First-principles data

EAM (force field) run on NiAgCu2 (I4/mmm) (remark: without LO-TO splitting) finished: highest optical phonon frequency at Γ = 237 1/cm
DFT-PBEsol run on In4SbSe3 (I4/mmm) (remark: without LO-TO splitting) finished: highest optical phonon frequency at Γ = 159 1/cm
DFT-PBEsol run on SrYAu2Zn2 (P-3m1) (remark: without LO-TO splitting) finished: highest optical phonon frequency at Γ = 180 1/cm
DFT-PBEsol run on HfAuAg (P4/mmm) (remark: without LO-TO splitting) finished: highest optical phonon frequency at Γ = 162 1/cm
PET-OMat-S+D3(BJ) (machine-learned potential) run on BaVF6 (R-3) (remark: without LO-TO splitting) finished: highest optical phonon frequency at Γ = 579 1/cm
DFT-PBEsol run on MgBiO3 (R-3) (remark: without LO-TO splitting) finished: highest optical phonon frequency at Γ = 551 1/cm
MEAM (force field) run on Co3Cu (P4/mmm) (remark: without LO-TO splitting) finished: highest optical phonon frequency at Γ = 239 1/cm
DFT-PBEsol run on Hf6PtTe2 (P-62m) (remark: without LO-TO splitting) finished: highest optical phonon frequency at Γ = 185 1/cm
PET-OMAD-S (machine-learned potential) run on ZrCuGa (F-43m) (remark: without LO-TO splitting) finished: highest optical phonon frequency at Γ = 236 1/cm
SevenNet-0 (machine-learned potential) run on ScRhCuAl (F-43m) (remark: without LO-TO splitting) finished: highest optical phonon frequency at Γ = 224 1/cm
DFT-PBEsol run on FeIr5 (Cm) (remark: without LO-TO splitting) finished: highest optical phonon frequency at Γ = 236 1/cm
DFT-PBEsol run on NbCo3Al2 (P4/mmm) (remark: without LO-TO splitting) finished: highest optical phonon frequency at Γ = 386 1/cm
DFT-PBEsol run on Pd2Ag7 (P-31m) (remark: without LO-TO splitting) finished: highest optical phonon frequency at Γ = 176 1/cm
EAM (force field) run on Fe2Pd8Ag (C2/m) (remark: without LO-TO splitting) finished: highest optical phonon frequency at Γ = 217 1/cm
rVV10 run on Li2PdI6 (P-31m) (remark: without LO-TO splitting) finished: highest optical phonon frequency at Γ = 243 1/cm
PET-OMAD-S (machine-learned potential) run on Hf6SnC (R-3) (remark: without LO-TO splitting) finished: highest optical phonon frequency at Γ = 602 1/cm